Computed values

| formula | space group | functional | result | experiment |
|---|---|---|---|---|
| orthorhombic VFeLiO₄ | Imma | r2SCAN | calculated density 4.21 g/cm^3; formation energy with respect to competing phases 37 meV atom⁻¹; cohesive energy 5.42 eV atom⁻¹; DOS(EF) 0.35 per eV per atom | - |
| orthorhombic ZnCa | Cmcm | r2SCAN | calculated density 3.35 g/cm^3; formation energy with respect to competing phases -4 meV atom⁻¹; cohesive energy 2.03 eV atom⁻¹; DOS(EF) 0.75 per eV per atom | density 3.23 g/cm³ (CrB type, X-ray density, X-ray diffraction) |
| tetragonal K₂PdI₄ (potassium tetraiodopalladate) | P4/mmm | PBEsol | calculated density 4.02 g/cm^3 | - |
| cubic GaPtPdSc | F4̄3m | PBE | calculated density 10.55 g/cm^3; formation energy with respect to competing phases 8 meV atom⁻¹; cohesive energy 4.93 eV atom⁻¹; DOS(EF) 0.49 per eV per atom | - |